Simulation summary

Cs2RuO4 in Pnma, (001) surface by r2SCAN => surface energy 0.20 J/m²